With PBEsol on HSE06 geometries, we obtain for Nb at the Al position (Nb_Al) in corundum (aluminum(III) oxide) (0 charge state, S = 1, near-C3 symmetry) a N↑ − N↓ summed over all Al atoms of 0.07 electrons, a N↑ − N↓ summed over all Nb atoms of 1.44 electrons and a N↑ − N↓ summed over all O atoms of 0.49 electrons.